First-principles data

compound & space group & case & method & remark & result \\
\hline
Cs$_5$Np$_2$F$_{12}$ & C2/m, no. 12 & - & r2SCAN meta-GGA & - & E_above_hull 13 meV atom⁻¹ \\
RbAuI$_2$ & R$\bar{3}$m, no. 166 & - & r²SCAN+rVV10 & - & main component V$_{zz}$ of the EFG tensor at Au -38.9 ×10²¹ V/m²; η$_Q$(Au) 0.00 \\
Ni$_5$Pt$_6$Ge & Immm, no. 71 & - & r²SCAN + spin-orbit coupling & - & magnetocrystalline anisotropy energy per unit volume 0.17 MJ/m³; MAE 0.034 meV per magnetic atom \\
AuSnTe$_3$ & P$\bar{1}$, no. 2 & Mössbauer hyperfine parameters of 197Au & r²SCAN+rVV10 & - & quadrupolar splitting for Au 2.51 mm/s; main component V$_{zz}$ of the EFG tensor at Au 22.8 ×10²¹ V/m²; η$_Q$(Au) 0.48 \\
Ta4Co2C & Fd-3m & neutral Ta vacancy, site 16c at 0 0 0, Ta-rich & r2SCAN meta-GGA & ends as Co on Ta's site, 4.2 Å from a vacancy of Co & defect formation energy 2.8 eV \\
K$_2$PdC$_2$ & P$\bar{3}$m1, no. 164 & at T = 300 K & r2SCAN meta-GGA & - & a-axis lattice thermal conductivity of a single 100 nm grain 1.7 W/(m·K); b-axis κ$_{ph}$ within one 100 nm crystallite 1.7 W/(m·K); lattice thermal conductivity along the c axis within a single 100 nm grain 15 W/(m·K) \\
FeCoNiPt & Pmmm, no. 47 & - & r²SCAN + spin-orbit coupling & - & anisotropy field B$_a$ 11 T \\
silver tantalate (AgTaO$_3$) & R$\bar{3}$c, no. 167 & tungsten substituting for tantalum & r²SCAN with HSE06 band edges & further charges may be stable & PL band width W(300 K) for hole capture by the 0 state 0.62 eV \\
Ni$_5$PtAl$_6$ & Cmmm, no. 65 & - & r2SCAN meta-GGA & - & main component V$_{zz}$ of the EFG tensor at Pt 1.68 ×10²¹ V/m²; η$_Q$(Pt) 0.36 \\
Na$_2$Sb$_4$O$_7$ & C2/c, no. 15 & vanadium substituting for antimony, 8f (0.21, 0.43, 0.28) & DD-RSH-CAM & - & trap level E$_t$ − E$_v$ (2+/+) 1.65 eV \\
P$\bar{3}$m1 BaMg$_2$As$_2$(0001) deposited on P3$_1$21 beryllium fluoride (10$\bar{1}$0) & - & - & r²SCAN+rVV10 & - & work of separation 0.29 J/m²; interface dipole barrier -0.74 eV \\
Sr8AgN2 & C2/m, no. 12 & - & r²SCAN+rVV10 & - & magnetization M 0.0 μ_B/atom \\
Co3RuAl4 & P4/mmm & - & r2SCAN meta-GGA & - & b* 9; CIELAB chroma C* 9 \\
Ca$_8$Fe$_5$W$_3$O$_{24}$ & P$\bar{1}$, no. 2 & - & HSE06 hybrid DFT & - & computed band gap 0.3 eV \\
CsCeAuS$_3$ & P2$_1$/m, no. 11 & - & r²SCAN+rVV10 & - & main component V$_{zz}$ of the EFG tensor at Au -27.3 ×10²¹ V/m²; η$_Q$(Au) 0.32 \\
Sr$_2$La$_3$Ti$_2$O$_{10}$ & Pm, no. 6 & - & r²SCAN+U & - & mean Bader effective charge Q$_B$ of Sr 1.59 e; mean Bader effective charge Q$_B$ of La 2.10 e; mean Bader effective charge Q$_B$ of Ti 2.19 e; mean Bader effective charge Q$_B$ of O -1.39 e \\